First-principles data

We ran LC-ωPBE-D3(BJ)/SMD//B3LYP-D4 on the reaction of the HF2⁻ anion with Si(CH3)(NH2)2–NHSiH3 (model compound for SiCN) that cleaves the Si–N linkage in water (microsolvated by 3 extra waters, 1 mol/L etchant, associative route) (remark: this method missed its lab check; the change with temperature is unreliable; probably overstates the barrier, as another protonated group would leave first; ωB97M-V's Si-N barriers are far below those from measured etch rates) and found that its log10 of the Eyring rate per bond in s⁻¹ (80 °C, 1 mol/L of etchant) is 1.8. When missing O atom near the interface of amorphous HfO2 with amorphous Al2O3 (at a depth of 0.5 Å in amorphous HfO2 from interface 2, with 1 Al and 3 Hf nearest neighbors) is calculated with HSE06 (remark: one site in one model), the net spin moment (charge state 0) is 0.00 μB and the shortest distance across the vacancy, Al-Hf (charge state 0) is 2.98 Å. We ran RPBE on r2SCAN geometries on the recoil ejection of HfF from the surface of initially bare monoclinic HfO2(-111), then modified (O replaced by 2 F: 5.3 per nm²) (kick along the outward normal to the group HfF as a whole, which has 3 Hf-O and 4 Hf-F bonds to the surface and whose Hf lies 1.86 Å below the highest atom, 1.31 nm² cell at 0 K) (remark: not checked against measurements) and found that its frozen-atom removal energy (to take neutral HfF far away with every atom frozen) is 18.04 eV. When gaseous Al(dmae) (name: (2-dimethylaminoethoxo)aluminium) is calculated with binary-encounter-Bethe (BEB) theory on Hartree-Fock orbitals with an ωB97M-V threshold (remark: not checked against measurements), the total electron-impact ionization cross section at 50 eV is 16.0 Å², the total electron-impact ionization cross section at 70 eV is 16.8 Å², the total electron-impact ionization cross section at 100 eV is 16.3 Å², the total electron-impact ionization cross section at 200 eV is 12.9 Å², the total electron-impact ionization cross section at 500 eV is 7.58 Å² and the total electron-impact ionization cross section at 1000 eV is 4.60 Å². When an O atom (bonded to 3 In and 1 Ga at 1.93 to 2.35 Å) in In-Ga-Zn oxide (amorphous, 5:1:6 metal atomic ratio) (defect-free quenched configuration #4) is calculated with HSE06 on r2SCAN geometries (remark: such values missed their lab check; a learned potential made the glass), the quadrupole coupling C_Q of ¹⁷O is -2.23 MHz. When hcp Pb [P63/mmc] is calculated with HSE06 (remark: not checked against measurements; the lattice has imaginary phonons at 295 K in one or more functionals), the Fermi surface area summed over both spins is 35.7 Å⁻², the mean Fermi velocity is 14.8 ×10⁵ m/s and the density of states at the Fermi level is 0.489 states/(eV atom). We ran LAK on r2SCAN geometries on an O atom (bonded to 2 Ga and 1 Zn; 3.23 Å from the defect) at an O vacancy (charge +2; the missing O was bonded to 1 Ga and 3 Zn; nearest metals Zn at 2.2 Å, Zn at 2.4 Å, Ga at 2.4 Å, Zn at 2.6 Å and Ga at 3.1 Å) in In-Ga-Zn oxide (amorphous, 1:1:4 metal atomic ratio) (remark: such values missed their lab check; a learned potential made the glass) and found that its quadrupole coupling C_Q of ¹⁷O is 3.78 MHz. We ran LDA on m-phase ZrO2 (P21/c) with a silicon content of 3.12% of all cations (σ = 0, single SQS configuration, Zr31SiO64) (remark: not checked against measurements) and found that its shortest edge of the pseudocubic cell is 5.074 Å, its middle edge of the pseudocubic cell is 5.148 Å and its longest edge of the pseudocubic cell is 5.258 Å. We ran r2SCAN+SOC on CrB-type ZrAl [Cmcm] (r2SCAN structure, axes a < c < b) and found that its product ρλ of resistivity and mean free path (constant mean free path, along a) is 7.30 ×10⁻¹⁶ Ω m², its product ρλ of resistivity and mean free path (constant mean free path, along b) is 22.3 ×10⁻¹⁶ Ω m², its product ρλ of resistivity and mean free path (constant mean free path, along c) is 21.0 ×10⁻¹⁶ Ω m² and its product ρλ of resistivity and mean free path (constant mean free path, from the conductivity's mean over directions) is 13.1 ×10⁻¹⁶ Ω m². We ran ωB97M-V//r2SCAN+rVV10 on TiCl4 adsorbed on bare rutile GeO2(110) (coverage 0.93 per nm², reacted: split into TiCl3 (on Ge and O) and Cl (on Ge), 1 Ti-Cl bond opened) (remark: not checked against measurements; depends on the slab's thickness; other products may be lower) and found that its reactive adsorption energy from the gas (negative if exothermic) is -2.19 eV. When P42/nmc-phase ZrO2 whose cation sites are 6.25% Ba and whose O sites are 3.12% vacant, the vacancies compensating the dopant (polar-phase (111) in-plane lattice, ε∥ = +2%, this phase in its lowest-energy epitaxial orientation, single quasirandom Zr30Ba2O62 supercell) is calculated with PBEsol (remark: the same calculation in r2SCAN+rVV10 missed its lab check; the tetragonal cell is distorted, and is tetragonal only on average), the mean static permittivity (at fixed strain) is 37.9, the static permittivity normal to the film (at fixed strain, with its fourfold axis at about 55° to the film's normal) is 29.3, the lowest principal static permittivity (at fixed strain) is 27.5, the middle principal static permittivity (at fixed strain) is 35.5 and the highest principal static permittivity (at fixed strain) is 50.8. We ran LDA on rutile-structured TiO2 with 2 yttrium substituted for titanium and 1 missing oxygen atom per 16 formula units (stress-free P1 phase, most stable arrangement tested, ideal rutile frame with a ≤ b, single-domain state at fixed strain and 0 K) (remark: the same calculation in r2SCAN+rVV10 missed its lab check; the rutile cell is partly reconstructed; the rutile cell can't hold a distortion that may lower it; the cell is polar, so this may be a frozen ferroelectric's response; undoped rutile TiO2 comes out much too soft) and found that its mean static permittivity is 94.6, its static permittivity along a is 63.1, its static permittivity along b is 57.6 and its static permittivity along c is 163. When the etch step (*Ge)(*GeH)(*Si)Si(OH) + HF(g) + H2O(g) → (*Ge)(*GeH)SiF(OH) + *SiH + H2O(g) (HF breaking the Si-Si back bond, with H2O as the proton's relay) on OH/H-terminated Si0.5Ge0.5(100) (OH on Si and H on Ge in each dimer, alternating sides of the row) (Si site with initial bond lengths Si–O 1.66 Å, Si–Si 2.36 Å, Si–Ge 2.40 and 2.47 Å, cleavage of the 2.36 Å bond, 1.22 nm² surface cell) is calculated with rev-vdW-DF2//r2SCAN+rVV10 (remark: not checked against measurements; one random arrangement of the alloy), the co-adsorption energy of both molecules before reaction (negative if bound) is -1.25 eV. When an O atom (bonded to 1 In, 1 Ga and 2 Zn at 1.77 to 2.38 Å) in InGaZnO4 with an amorphous structure (defect-free quenched configuration #8) is calculated with HSE06 on r2SCAN geometries (remark: such values missed their lab check; a learned potential made the glass), the quadrupole coupling C_Q of ¹⁷O is -3.42 MHz. When the bound vacancy–fluorine pair in elemental silver [Fm-3m] (F neighboring 12 Ag, incl. vacancy formation, μ_F from HF with H2 as product) is calculated with r2SCAN (remark: not checked against measurements), the solution energy (without zero-point energy) is 1.10 eV. We ran r2SCAN+rVV10 on P21/c Hf0.5Zr0.5O2 co-doped with 3.12% Ta on the cation sublattice and 1.56% N on the anion sublattice (σ = 0, single SQS configuration, Zr16Hf15TaO63N) and found that its effective coordination number of Ta is 6.6, its mean bond length of Ta is 2.063 Å, its effective coordination number of Hf is 6.7, its mean bond length of Hf is 2.128 Å, its effective coordination number of Zr is 6.7 and its mean bond length of Zr is 2.140 Å. We ran PBE0-D3(BJ)//ωB97X-D3(BJ) on the gas-phase ion-pair formation e⁻ + InCl2(dmp) → InCl(dmp)⁺ + Cl⁻ + e⁻ (dmp: 3-dimethylaminopropyl) (remark: not checked against measurements) and found that its thermochemical threshold energy at 0 K is 6.47 eV. We ran PBEsol on polar orthorhombic Hf0.5Zr0.5O2 (space group 29) with cation-site Sc at 6.25% and compensating O vacancies on 1.56% of the O sublattice ((111) thin film, in-plane biaxial strain +3%, one Hf15Zr15Sc2O63 quasirandom supercell, homogeneous ferroelectric switching with the path passing through the tetragonal polymorph) (remark: not checked against measurements; the band's highest image may be no saddle) and found that its switching barrier is 20.5 meV per formula unit. We ran PBE0-D3(BJ)/SMD//B3LYP-D4 with no outer waters and a literature proton hydration energy on the aqueous equilibrium [Al(HO2)(H2O)5]²⁺ ⇌ [Al(HO2)(OH)(H2O)4]⁺ + H⁺ (ligand, in any protonation state: peroxide) (remark: the same calculation in ωB97M-V/SMD missed its lab check; the method's mean absolute error on like measurements is 4.1 log units) and found that its pKa at 25 °C is 1.8. We ran PBE0-D3(BJ)//ωB97X-D3(BJ) on gaseous AsH2(OH) (name: hydroxyarsine) (remark: not checked against measurements) and found that its vertical ionization energy is 10.40 eV and its adiabatic ionization energy is 9.36 eV. We ran r2SCAN-D4//ωB97X-D3(BJ) on the gas-phase reaction Hf(CH3O)(MeCp)2(CH3) + cyclo[CH2SiH2CH2SiH2] → Hf(CH2SiH2CH2SiH2CH3)(CH3O)(MeCp)2 (second reactant: a molecular model of a carbosilane ring of two Si; surface modeled: a low-k organosilicate) (remark: not checked against measurements; another of the model's groups binds in the highest saddle, which may lie too low) and found that its activation enthalpy at 298 K (from separated reactants, singlet path) is 172.9 kJ/mol. When HCO* on F-precovered Mo(110), 10.7 F nm⁻² (surface cell area 1.12 nm²) is calculated with rev-vdW-DF2 (remark: this method missed its lab check on clean surfaces; the layer rearranges into a higher form than its reference, and a lower one may exist; the layer has a lower arrangement that the search missed), the formation energy (against CH4(g), H2O(g) and H2(g)) is 0.36 eV and the change in adsorption energy from the clean surface (positive if weaker) is 0.17 eV. When the gas-phase DEA reaction PO2F + e⁻ → PO2 + F⁻ is calculated with ωB97M-V//ωB97X-D3(BJ) (remark: not checked against measurements), the thermochemical threshold energy at 0 K is 1.82 eV. We ran CCSD(T)//PBE0-D3(BJ) on the gas-phase reaction HfCpCl3 → HfCpCl2 + Cl (remark: not checked against measurements) and found that its reaction enthalpy at 298 K is 486.0 kJ/mol.